DFT results

AlGaP2 (I-42d), conduction electrons
functional: r2SCAN+SOC
Seebeck coefficient at 900 K (doping 1e+18 per cm³): -651 μV/K
Seebeck coefficient at 900 K (doping 1e+19 per cm³): -453 μV/K
Seebeck coefficient at 900 K (doping 1e+20 per cm³): -261 μV/K
Seebeck coefficient at 900 K (doping 1e+21 per cm³): -110 μV/K

F6InScSn (P3m1), p-type carriers
functional: HSE06+SOC
remark: The holes are so heavy that they may hop rather than move in bands, which the calculation assumes
Seebeck coefficient at 900 K (doping 1e+18 per cm³): 802 μV/K
Seebeck coefficient at 900 K (doping 1e+19 per cm³): 603 μV/K
Seebeck coefficient at 900 K (doping 1e+20 per cm³): 405 μV/K
Seebeck coefficient at 900 K (doping 1e+21 per cm³): 203 μV/K

CN2O2Y2 (P63/mmc), conduction electrons
functional: HSE06+SOC
Seebeck coefficient at 900 K (doping 1e+18 per cm³): -626 μV/K
Seebeck coefficient at 900 K (doping 1e+19 per cm³): -428 μV/K
Seebeck coefficient at 900 K (doping 1e+20 per cm³): -239 μV/K
Seebeck coefficient at 900 K (doping 1e+21 per cm³): -105 μV/K

Ag2CdZn3Ga2S8 (P1), electrons
functional: HSE06+SOC
Seebeck coefficient at 900 K (doping 1e+18 per cm³): -431 μV/K
Seebeck coefficient at 900 K (doping 1e+19 per cm³): -239 μV/K
Seebeck coefficient at 900 K (doping 1e+20 per cm³): -87 μV/K

MoAl3 (C2/m), electrons
functional: r2SCAN+SOC
remark: The undoped crystal's own electrons and holes change the coefficient by 10 μV/K or more up to 10¹⁹ per cm³ at 300 K, up to 10²⁰ at 600 K and up to 10²⁰ at 900 K, and the second set's often at heavier doping and lower temperature too. Those values hang on the overlap, and on giving electrons and holes the same relaxation time. HSE06 gives these bands a gap of 0.09 eV
Seebeck coefficient at 900 K (doping 1e+18 per cm³): -81 μV/K
Seebeck coefficient at 900 K (doping 1e+19 per cm³): -84 μV/K
Seebeck coefficient at 900 K (doping 1e+20 per cm³): -104 μV/K
Seebeck coefficient at 900 K (doping 1e+21 per cm³): -106 μV/K

RbS2Y (R-3m), conduction electrons
functional: r2SCAN+SOC
Seebeck coefficient at 900 K (doping 1e+18 per cm³): -681 μV/K
Seebeck coefficient at 900 K (doping 1e+19 per cm³): -483 μV/K
Seebeck coefficient at 900 K (doping 1e+20 per cm³): -288 μV/K
Seebeck coefficient at 900 K (doping 1e+21 per cm³): -118 μV/K

AgGa3As2Se2 (P-4m2), holes
functional: HSE06+SOC
Seebeck coefficient at 900 K (doping 1e+18 per cm³): 602 μV/K
Seebeck coefficient at 900 K (doping 1e+19 per cm³): 476 μV/K
Seebeck coefficient at 900 K (doping 1e+20 per cm³): 286 μV/K
Seebeck coefficient at 900 K (doping 1e+21 per cm³): 124 μV/K

Mg2O4Si (Fd-3m), conduction electrons
functional: r2SCAN+SOC
Seebeck coefficient at 900 K (doping 1e+18 per cm³): -520 μV/K
Seebeck coefficient at 900 K (doping 1e+19 per cm³): -324 μV/K
Seebeck coefficient at 900 K (doping 1e+20 per cm³): -145 μV/K

2H delafossite AgAlO2, p-type carriers
functional: r2SCAN+SOC
Seebeck coefficient at 900 K (doping 1e+18 per cm³): 889 μV/K
Seebeck coefficient at 900 K (doping 1e+19 per cm³): 690 μV/K
Seebeck coefficient at 900 K (doping 1e+20 per cm³): 492 μV/K
Seebeck coefficient at 900 K (doping 1e+21 per cm³): 291 μV/K

Ca2OTe (P4/nmm), conduction electrons
functional: r2SCAN+SOC
Seebeck coefficient at 900 K (doping 1e+18 per cm³): -535 μV/K
Seebeck coefficient at 900 K (doping 1e+19 per cm³): -338 μV/K
Seebeck coefficient at 900 K (doping 1e+20 per cm³): -156 μV/K

MgHg4Te5 (I-4m2), holes
functional: HSE06+SOC
Seebeck coefficient at 900 K (doping 1e+18 per cm³): -105 μV/K
Seebeck coefficient at 900 K (doping 1e+19 per cm³): 171 μV/K
Seebeck coefficient at 900 K (doping 1e+20 per cm³): 205 μV/K
Seebeck coefficient at 900 K (doping 1e+21 per cm³): 74 μV/K

B3Ca5FO9 (Cm), conduction electrons
functional: HSE06+SOC
Seebeck coefficient at 900 K (doping 1e+18 per cm³): -565 μV/K
Seebeck coefficient at 900 K (doping 1e+19 per cm³): -368 μV/K
Seebeck coefficient at 900 K (doping 1e+20 per cm³): -181 μV/K
Seebeck coefficient at 900 K (doping 1e+21 per cm³): -41 μV/K

thortveitite-type Ge2O7Sc2 (C2/m), conduction electrons
functional: HSE06+SOC
Seebeck coefficient at 900 K (doping 1e+18 per cm³): -671 μV/K
Seebeck coefficient at 900 K (doping 1e+19 per cm³): -474 μV/K
Seebeck coefficient at 900 K (doping 1e+20 per cm³): -289 μV/K
Seebeck coefficient at 900 K (doping 1e+21 per cm³): -148 μV/K

FInO (Fddd), conduction electrons
functional: HSE06+SOC
Seebeck coefficient at 900 K (doping 1e+18 per cm³): -472 μV/K
Seebeck coefficient at 900 K (doping 1e+19 per cm³): -278 μV/K
Seebeck coefficient at 900 K (doping 1e+20 per cm³): -110 μV/K

MoO6Sc2 (P42/mnm), p-type carriers
functional: HSE06+SOC
Seebeck coefficient at 900 K (doping 1e+18 per cm³): 723 μV/K
Seebeck coefficient at 900 K (doping 1e+19 per cm³): 525 μV/K
Seebeck coefficient at 900 K (doping 1e+20 per cm³): 328 μV/K
Seebeck coefficient at 900 K (doping 1e+21 per cm³): 145 μV/K

BaCa2Sb2 (P-3m1), electrons
functional: r2SCAN+SOC
Seebeck coefficient at 900 K (doping 1e+18 per cm³): -671 μV/K
Seebeck coefficient at 900 K (doping 1e+19 per cm³): -474 μV/K
Seebeck coefficient at 900 K (doping 1e+20 per cm³): -279 μV/K
Seebeck coefficient at 900 K (doping 1e+21 per cm³): -104 μV/K